DFT results

Crystal & Symmetry & Case & Method & Remark & Result \\
\hline
amorphous oxide with a metal composition of In:Ga:Zn = 1:3:2 & - & O atom (bonded to 1 In and 3 Zn; to 1 In and 2 Zn without the defect; 2.77 Å from the defect) at interstitial H (charge -1; as H on metal; nearest metals Ga at 1.8 Å, Zn at 1.8 Å, Zn at 2.8 Å, In at 2.9 Å and Ga at 3.1 Å) & r²SCAN & not checked against measurements; a learned potential made the glass; usually not the lowest form at this charge; without the cell's charged background, about 0.2 eV higher per unit of positive charge; with the core hole its sign may differ & initial-state contribution to the O 1s binding energy shift from the average over O atoms in the defect-free film 0.14 eV; O 1s BE shift (initial state only, same atom, defective minus pristine) 0.05 eV \\
amorphous oxide with a metal composition of In:Ga:Zn = 3:1:2 & - & O atom (bonded to 3 In and 1 Ga; 2.91 Å from the defect) at interstitial H (charge -1; as H on metal; nearest metals Ga at 1.7 Å, In at 1.9 Å, In at 2.3 Å, Zn at 3.2 Å and Ga at 3.5 Å) & LAK on r2SCAN geometries & such values missed their lab check; a learned potential made the glass; usually not the lowest form at this charge; the sign means little, as η is near 1 & ¹⁷O NMR quadrupolar coupling parameter C_Q 2.46 MHz \\
SiC & P6$_3$mc, no. 186 & polytype 6H, tensile axis [10$\bar{1}$0], other σ$_{ij}$ = 0 & HSE06 on r2SCAN geometries & on a coarse k-mesh that may miss the band edges & band gap at the r2SCAN maximum stress 2.02 eV \\
amorphous SiO$_2$ with a surface OH density of 4.1 nm⁻² & - & reaction O-H* + O-As(NMe2)2* → (O)2As(NMe2)* + HNMe2 (later ligand exchange; following O-H* + As(NMe2)3 → O-As(NMe2)2* + HNMe2; the grafted As is bonded to one O of the surface), cell area 1.45 nm² & r2SCAN+rVV10 & one patch of a glass that a learned potential made; the saddle covers only part of the step & ZPE correction to E$_a$ 0.04 eV \\
amorphous HfO$_2$ with 6.7 OH groups/nm² & - & surface O atom (bonded to H and Hf, and to Si of the adsorbate; donating an H bond to Cl; 0.1 Å below the adsorbate-free surface's top heavy atom; one of 2 alike) beside intact adsorbed Si2Cl6, surface coverage 0.84 nm⁻² & HSE06 ΔSCF on r2SCAN+rVV10 geometries & its lab check passed, but had no case like this; one small patch, and a learned potential made the glass; at best metastable, as a reacted form is lower & O 1s core-level binding energy (CLBE, from the surface's pre-adsorption vacuum level, aligned to one measured peak) 536.77 eV; ΔBE(O 1s) vs. the substrate peak 2.42 eV \\
dissociation of adsorbed Al(CH$_3$)$_2$Cl into adsorbed Al(CH$_3$)$_2$ and Cl on Al/Ni-terminated NiAl(110) at a preadsorbed Ni coverage of 22.4 nm⁻² & - & supercell area of 0.94 nm² & harmonic transition-state theory on rev-vdW-DF2 & this method missed its lab check on clean surfaces' barriers; the surface itself rearranges; the program warned about an electronic state; the layer rearranges into a higher form than its reference, and a lower one may exist & log10 of the forward rate constant in s⁻¹ at 200 °C 8.9; log10 of the forward rate constant in s⁻¹ at 300 °C 9.7; log10 of the forward rate constant in s⁻¹ at 400 °C 10.2 \\
an intermediate of the gas-phase ligand exchange Rh(acac)(cod) + AlH(CH3)2 → RhH(cod) + Al(acac)(CH3)2 & - & singlet, with both the old and the new bonds; acac: acetylacetonate, cod: 1,5-cyclooctadiene & ωB97X-D3(BJ) & - & distance between the Al and O atoms that become bonded in the reaction 1.83 Å; Mayer bond order of the Al–O bond formed in the reaction 0.69 \\
amorphous phase of ZnSnO$_3$ & - & reaction Sn-O + NH3 → Sn-NH2 + H-O of one molecule with one Sn-O bond, single site picked for low TS energy, d(Sn–O) = 1.96 Å, attacked Sn coordination 5 O, leaving O coordination 1 Sn + 2 Zn, angles to the bond at that O = 110°, 112° & PBE0-D3(BJ) on r2SCAN+rVV10 geometries & barely checked against measurements; a learned potential made the glass; other bonds change too; probably about 0.2 eV too low, to judge by coupled cluster on molecules; the search is unsure in glasses with a metal; the attacked bond doesn't fully break; includes a lasting rearrangement of the glass; a higher saddle may lie on the way & relative TS energy ΔE$_{TS}$ (w.r.t. the gas-phase reactant and guest-free glass) 1.06 eV \\
interstitial O near the interface of SiO2 on Si(110) & - & 1.2 Å into the Si from interface 2, bonded to 2 Si at charge 0, bonded to 2 Si at charge -2 & HSE & one site in one model; shallow levels aren't counted & equilibrium charge state for any Fermi level position in the Si gap 0.00 e \\
amorphous oxide with a metal composition of In:Ga:Zn = 3:2:1 & - & Zn atom (bonded to 5 O at 1.97 to 2.16 Å), sample 6, generated by quenching, no defect introduced & HSE06 on r2SCAN geometries & such values missed their lab check; a learned potential made the glass; the sign means little, as η is near 1 & electric quadrupole interaction constant C_Q(⁶⁷Zn) -18.2 MHz \\
MoO$_2$Br$_2$ adsorbed on Si-terminated Mo$_3$Si(110) with 8.9 × 10¹⁴ atoms/cm² of predeposited Si & - & supercell area of 1.35 nm² & r2SCAN+rVV10//rev-vdW-DF2 & the same calculation in rev-vdW-DF2 missed its lab check on clean surfaces; it may split as it lands & ΔΔE_ads vs. clean surface (positive = weaker binding) 0.52 eV \\
a-GaZnO (Ga:Zn = 1:5) & - & O atom (bonded to 4 Zn; to 5 Zn without the defect; 2.99 Å from the defect) at interstitial H (charge +1; as a hydroxyl; nearest metals Zn at 2.4 Å, Zn at 2.5 Å, Zn at 2.6 Å, Zn at 2.8 Å and Zn at 2.8 Å) & r²SCAN & such values missed their lab check; a learned potential made the glass & ¹⁷O NMR quadrupolar coupling parameter C_Q 2.69 MHz; electric-field-gradient (EFG) asymmetry η 0.70 \\